{"formula": "amorphous Ga-Zn oxide (Ga:Zn = 1:5)", "case": "O atom (bonded to 3 Zn at 1.90 to 1.94 Å) (the lower in coupling of 2 such), defect-free, quenched sample 1", "xc": "HSE06 on r²SCAN geometries", "remark": "such values missed their lab check; a learned potential made the glass; the sign means little, as η is near 1", "¹⁷O NMR quadrupolar coupling parameter C_Q [MHz]": 2.50}
{"formula": "a-InGaZnO4 at a low density of 5.24 g/cm³", "case": "O atom (neighbours Ga at 1.86 Å (which has 4 O), Ga at 1.90 Å (4 O), Zn at 2.03 Å (4 O), Zn at 2.27 Å (4 O)), defect-free, quenched sample 7", "xc": "HSE06 ΔSCF on r²SCAN geometries", "remark": "not checked against measurements; a learned potential made the glass", "ΔEB(O 1s) with respect to the pristine-film O average [eV]": 0.61}
{"formula": "beta-Ga2O3", "sg": "C2/m", "case": "Cu on Ga's site, in its lowest form at each charge", "xc": "r²SCAN", "remark": "not checked against measurements", "acceptor ionization energy (0/-) [eV]": 1.80, "rate of change with pressure of ET − EV for the (0/-1) level [meV/GPa]": 23, "pressure coefficient of the (0/-1) transition level relative to the conduction band, as depth below the CBM [meV/GPa]": 22}
{"formula": "gas-phase reaction B(NEtMe)3 + H2S → B(NEtMe)2(SH) + HNEtMe", "xc": "CCSD(T)//PBE0-D3(BJ)", "remark": "not checked against measurements; the barrier from the reactants' complex may be much higher", "one-step activation enthalpy at 298 K relative to the separated reactants [kJ mol⁻¹]": 72.6}
{"formula": "amorphous Ga-Zn oxide (Ga:Zn = 5:1)", "case": "Ga atom (bonded to 5 O; 3.94 Å from the defect) at an O vacancy holding one H (charge -1; as H on metal; the missing O was bonded to 2 Ga and 2 Zn; nearest metals Ga at 1.4 Å, Ga at 1.7 Å, Ga at 2.1 Å, Ga at 3.0 Å and Ga at 3.6 Å)", "xc": "r²SCAN", "remark": "not checked against measurements; a learned potential made the glass; metals trap two of the electrons, and in HSE06 such forms are almost never as stable as charge +1; without the cell's charged background, about 0.2 eV higher per unit of positive charge; with the core hole its sign may differ", "initial-state ΔBE(Ga 1s) vs. the Ga mean in the defect-free film [eV]": -0.15, "initial-state contribution to the Ga 1s binding energy shift, referenced to the same atom with no defect present [eV]": -0.01}
{"formula": "CH3C(CH3)NH* on Mo(111)", "xc": "detailed balance with unit sticking on rev-vdW-DF2", "remark": "this method missed its lab check on binding energies", "common logarithm of the desorption rate coefficient k_des in s⁻¹ at 200 °C": -4.1, "common logarithm of the desorption rate coefficient k_des in s⁻¹ at 300 °C": -0.2, "common logarithm of the desorption rate coefficient k_des in s⁻¹ at 400 °C": 2.5}
{"formula": "orthorhombic rhodium monosilicide (RhSi)", "sg": "#62", "case": "stoichiometric crystal", "xc": "RPBE + transition-state theory with r²SCAN vibrations", "remark": "the same calculation in r2SCAN missed its lab check on diffusion in compounds; a lower path may exist", "local Arrhenius slope −kB ∂ln D/∂(1/T) at 300 °C for net-transport, non-tracer D of Si along c [eV]": 3.14, "log10 of the mass-transport (non-tracer) diffusion coefficient of Si along the c axis in cm²/s at 100 °C": -42.4, "log10 of the mass-transport (non-tracer) diffusion coefficient of Si along the c axis in cm²/s at 300 °C": -27.6, "log10 of the mass-transport (non-tracer) diffusion coefficient of Si along the c axis in cm²/s at 400 °C": -23.5}
{"formula": "polar orthorhombic ZrO2 whose cation sites are 6.25% La and 3.12% Ce, with 1.56% of the O sites vacant to compensate", "case": "stress-free, one quasi-random Zr29La2CeO63 cell, single domain, axis 1 the long one and 3 along the polarization as counted from fluorite", "xc": "HSE06", "remark": "not checked against measurements", "piezoelectric modulus d33 [pm/V]": -1.9, "piezoelectric modulus d31 [pm/V]": -3.9, "piezoelectric modulus d32 [pm/V]": -2.6, "piezoelectric modulus d15 [pm/V]": -5.0, "piezoelectric modulus d24 [pm/V]": 7.8, "substrate-clamped piezoelectric response d33,f along c [pm/V]": -3.76}